DFT results

Calculations on fluorite-type cobalt disilicide [Fm-3m] with rSCAN yield a density of states within about 0.2 eV of the Fermi level of 0.321 states/eV per atom and a mean Fermi velocity of 7.884 10⁵ m/s. With DFT-LDA, we obtain for a (10-10)-oriented film of scandium silver germanide ScAgGe (slab thickness of about 8 Å, indexed in the ordered cell, Ag atoms nearest the surface replaced with Cd) a density of states within about 0.2 eV of the Fermi level of 0.703 states/eV per atom. Calculations on Heusler LiPd2Ge [Fm-3m] with DFT (PBEsol) yield a density of states within about 0.2 eV of the Fermi level of 0.445 states/eV per atom and a mean Fermi velocity of 7.159 10⁵ m/s. With DFT (PBEsol), we obtain for the (10-10) surface plane of Ti2NbAl3 intermetallic [P-3m1] (thickness t = 15.6 Å) a density of states within about 0.2 eV of the Fermi level of 0.790 states/eV per atom.